Calculated properties

Crystal	Case	Method	Remark	Solute-induced change in the work of separation per solute atom in the Rice-Wang model, solute on the AlN side after fracture (negative = embrittling) [eV]	Change in interfacial work of separation ΔW$_{sep}$ per area, solute on the AlN side after fracture [J m⁻²]
Cu replacing Sc at the coincidence-site interface joining the (111) face of Al$_{3}$Sc to the N-terminated (000$\bar{1}$) face of wurtzite AlN	one impurity atom per 1.16 nm², near-coincidence match of 4:13 surface cells, in-plane rotation 13.9°, misfit accommodated by straining AlN 3.2% and 3.2%	DFT (r2SCAN)	this method missed its lab check; an idealized interface, with no sites tried inside the AlN; the conductor would break within itself first; the fracture surfaces are metastable; includes a transfer of charge that parted faces wouldn't have	0.39	0.05